Calculated properties

r2SCAN+rVV10 run on rhodium cluster (n = 6) on a bare alpha-phase MoO₃(010) substrate, lowest form found, unreacted with the surface (remark: this method missed its lab check; includes a change of depth between the clusters) finished: energy cost of dividing into two surface-bound clusters with 4 and 2 atoms = 0.34 eV
DFT (PBEsol) run on a 6-atom Sb cluster on W(110), with half a layer of O in threefold hollows (2×1), lowest form found, unreacted with the surface (remark: the same calculation in r2SCAN+rVV10 missed its lab check; a larger cell may hold a lower, longer shape; the flat form isn't level) finished: energy cost of dividing into two surface-bound clusters with 4 and 2 atoms = -0.04 eV
DFT (PBEsol) run on a 6-atom Rh cluster on hydroxylated monoclinic HfO2(-111), with 2.3 terminal OH and 2.3 bridging OH per nm², lowest form found, unreacted with the surface (remark: the same calculation in r2SCAN+rVV10 missed its lab check; rests on an intact structure that is metastable against reacting with the surface; a cluster reacted with the surface in this method) finished: energy cost of dividing into two surface-bound clusters with 4 and 2 atoms = 2.49 eV, energy cost of dividing into two surface-bound clusters with 3 and 3 atoms = 4.32 eV
r2SCAN+rVV10 run on Fe cluster with 6 atoms on a free-standing MoS₂ single layer containing V_S at one in 16 top S sites, lowest form found, unreacted with the surface (remark: this method missed its lab check; each separated part has a vacancy of its own; rests on an intact structure that is metastable against reacting with the surface) finished: energy cost of dividing into two surface-bound clusters with 4 and 2 atoms = 0.32 eV, energy cost of dividing into two surface-bound clusters with 3 and 3 atoms = 0.28 eV
DFT (PBEsol) run on a 6-atom Sn cluster on β-Si3N4(10-10) with 4.5 NH2 and 4.5 NH per nm², lowest form found, unreacted with the surface (remark: the same calculation in r2SCAN+rVV10 missed its lab check) finished: energy cost of dividing into two surface-bound clusters with 4 and 2 atoms = 2.60 eV, energy cost of dividing into two surface-bound clusters with 3 and 3 atoms = 3.78 eV